Calculated properties

Crystal, System, Functional, Remark, Arrhenius activation energy of the reaction from the adsorbed state (250 °C) [eV], Log10 of the rate constant of the reaction from the adsorbed state in s⁻¹ (250 °C), Log10 of the reverse rate constant in s⁻¹ (250 °C), Log10 of the reaction probability per collision (250 °C)
"methylated amorphous SiO2 as a model for SiOCH, with 2.8 Si–CH3 nm⁻² and 1.4 OH nm⁻²", "reaction O-H* + SiH2(NEt2)2 → O-SiH2(NEt2)* + HNEt2 (SiH2(NEt2)2 = bis(diethylamino)silane), cell footprint 1.45 nm², gas pressure set to 10 Pa", transition-state theory on rev-vdW-DF2//r2SCAN+rVV10, this method missed its lab check on sticking probabilities; a higher saddle may lie on the way; one patch of a glass that a learned potential made; the slab may have a lower form, 0.45, 7.7, 8.3, -3.5